Simulation summary

Within DFT-r2SCAN, hexagonal Al1 O6 Sc2 Y1 (P6̄m2, no. 187) is found to have an atomic volume of 12.3 A^3/atom.